Simulation summary

With HSE06, we obtain for In2LuAlS6 (R3) an E_form of -1.12 eV atom⁻¹.

With HSE06, we obtain for HfCuGa (P-6m2) an E_form of -0.43 eV atom⁻¹.

Calculations on PbAsO2I (Cmcm) with PBEsol yield an E_form of -1.08 eV atom⁻¹.

With PET-OMat-S (machine-learned potential), we obtain for La5YAu4Ag2 (I4mm) an E_form of -0.63 eV atom⁻¹.

Calculations on Rb5AuI4 (I4/mmm) with PET-MAD-S 1.6+D3(BJ) (machine-learned potential) yield an E_form of -1.57 eV atom⁻¹.

With LAK, we obtain for Al4P3N (P-43m) an E_form of -0.76 eV atom⁻¹.

Calculations on Cu2CdGeSTe3 (Cm) with PBEsol yield an E_form of -0.19 eV atom⁻¹.

With PET-OMat-S (machine-learned potential), we obtain for Sr4ZnAl (P4/mmm) an E_form of -0.11 eV atom⁻¹.

With PET-OMAD-S+D3(BJ) (machine-learned potential), we obtain for KLi2P (Pmmn) an E_form of -0.60 eV atom⁻¹.

Calculations on In4BN2Sb3 (R3m) with PBEsol yield an E_form of 0.14 eV atom⁻¹.

Calculations on CrSnO4 (P213) with r2SCAN+rVV10 yield an E_form of -1.74 eV atom⁻¹.

Calculations on ordered Hf0.25Zr0.75GaSb (I4mm) with PET-OMAD-S (machine-learned potential) yield an E_form of -0.51 eV atom⁻¹.

Calculations on MgZn2O3 (P3m1) with vdW-DF yield an E_form of -2.08 eV atom⁻¹.

Calculations on Hf3P4 (R-3m) with PBEsol+SOC (remark: doubtful: it includes the strain energy of another functional's geometry) yield an E_form of -0.95 eV atom⁻¹.

With WC, we obtain for AgPdO2 (Pmmm) an E_form of -0.30 eV atom⁻¹.

With HSE06, we obtain for Ag3AlGa2O6 (C2/m) an E_form of -1.53 eV atom⁻¹.

Calculations on ordered Cs0.5Rb0.5CdBi (P4mm) with HSE06 yield an E_form of -0.40 eV atom⁻¹.

Calculations on ordered Si0.5Sn0.5 (P-4m2) with optPBE-vdW yield an E_form of 0.17 eV atom⁻¹.

With PBEsol, we obtain for Mg4HgZnO6 (C2/m) an E_form of -2.04 eV atom⁻¹.

With BEEF-vdW, we obtain for ordered Sr0.5Ca0.5Mg2InSn (Amm2) an E_form of -0.32 eV atom⁻¹.

Calculations on NbVAl (Imma) with PET-OMat-S (machine-learned potential) yield an E_form of -0.19 eV atom⁻¹.

With r2SCAN, we obtain for Pb3WO6 (C2/m) an E_form of -1.68 eV atom⁻¹.

Calculations on V2CSi (Pmn21) with r2SCAN yield an E_form of -0.38 eV atom⁻¹.

Calculations on Zr2WS2Se4 (P3m1) with revTPSS (remark: doubtful: it includes the strain energy of another functional's geometry) yield an E_form of -1.01 eV atom⁻¹.

Calculations on Sc2Mg (Cmcm) with r2SCAN+SOC yield an E_form of -0.04 eV atom⁻¹.

Calculations on Sn2Pb3Si3 (Amm2) with rVV10 yield an E_form of 0.35 eV atom⁻¹.

Calculations on Ta6CN2 (P-31m) with HSE06 yield an E_form of -0.94 eV atom⁻¹.

With LDA, we obtain for V2NiPt2Pd (Pmm2) (remark: doubtful: it includes the strain energy of another functional's geometry) an E_form of -0.43 eV atom⁻¹.

With rVV10, we obtain for YAt3 (Cmcm) an E_form of -1.33 eV atom⁻¹.

With WC, we obtain for NaAlBiH (P63mc) an E_form of -0.20 eV atom⁻¹.

With PBEsol, we obtain for SrCuGe (P63/mmc) an E_form of -0.42 eV atom⁻¹.

With SG4, we obtain for Mg3Pt2In (P4/mmm) an E_form of -0.58 eV atom⁻¹.